{"compound": "the reaction cyclo[C(CH2CH3)(SiI2)CHCHCHCH]* → cyclo[C(CH2CH3)(SiI)CHCHCHCH]* + I* on Co/Si-terminated CoSi2(110)", "method": "rev-vdW-DF2", "Si-I distance in the transition state (breaking bond) [Å]": 2.91, "magnitude of the transition state's imaginary frequency (rigid slab) [cm-1]": 23, "net Bader charge on the adsorbate in the transition state [e]": -1.13, "zero-point correction to the forward barrier [eV]": -0.01}